Simulation summary

Crystal	Symmetry	Case	Theory	Remark	Specific surface energy [J m-2]
Ti3Ni2Si3	Cmcm, No. 63	(130) slab, spin polarization neglected	r²SCAN	-	1.99
La15MoO16Se4S8	Pmm2	(001) surface	r²SCAN	may be polar	0.88
CsGaS2-mC16	C2/c	(110) surface	r2SCAN+rVV10	-	0.21
ScAl3Te6	P-31c, No. 163	(10-10) slab	r2SCAN+rVV10	may be polar	0.42
CsMgI3	P63/mmc, No. 194	(10-10) slab	r2SCAN+rVV10	-	0.16
K2PdSb2	Cmcm	(130) surface	r2SCAN+rVV10	-	0.41
AgIn(CO3)2	P63/m, No. 176	(0001) slab, a different cut	r2SCAN+rVV10	may be polar	1.02
Tl4Nb2S11	C2	(110) surface	r²SCAN	-	0.13
Ni3Pd13	Amm2	(001) surface	r²SCAN	-	1.76
Pt2GaSi	P21/m	(013) surface	r²SCAN	-	1.50
HgGa2O4	Fd-3m, No. 227	(100) slab	r²SCAN	may be polar	1.18
ZnNiP2S6	P21, No. 4	(031) slab	r2SCAN+rVV10	-	0.38
Mg3Sc4O9	C2/m, No. 12	(10-2) slab	GGA-PBEsol	-	1.41
LiCuAl	P-3m1	(10-10) surface	r²SCAN	-	0.86
LiV2Mo2O8(AsO4)	P21/c, No. 14	(10-1) slab	r2SCAN+rVV10	-	0.83
BeAl2SiO6	Pmna	(121) surface	r²SCAN	-	1.76
BiAl3Te6	P-31c, No. 163	(30-31) slab	r²SCAN	-	0.21
ScZr2N3	P63mc, No. 186	(10-10) slab	r²SCAN	-	1.98
Ti3BN	P21/m, No. 11	(001) slab	r²SCAN	-	2.87
ordered Ba0.5Sr0.5TiSiO5	Pc, No. 7	(010) slab	r²SCAN	-	1.04
Ta4C5	I4/m, No. 87	(101) slab	r²SCAN	-	1.85
YB6	Pm-3m, No. 221	(111) slab	r²SCAN	-	1.42
In14Ge6SeS28	P-1, No. 2	(001) slab	r²SCAN	-	0.18
HgSiI2	Pmma, No. 51	(302) slab	r2SCAN+rVV10	perhaps lowered by a distortion	0.10
CaLu2O4	Pnma	(302) surface	r²SCAN	-	1.28
Cs2ThCl4F2	C2/m, No. 12	(110) slab	r2SCAN+rVV10	-	0.18
K2NbF7	P21/c, No. 14	(102) slab	r²SCAN	-	0.25
TaW2Mo2	P4/nmm, No. 129	(215) slab	r²SCAN	-	3.46
Mo15N16	Cm, No. 8	(13-1) slab	r²SCAN	-	2.31
Mg2Hf5O12	P1	(10-2) surface	r²SCAN	-	1.17
Co2Zn11	I-43m, No. 217	(100) slab	r²SCAN	-	1.35
PbBi2CdMn4Al2O16	Pm, No. 6	(100) slab	r2SCAN+rVV10	-	0.36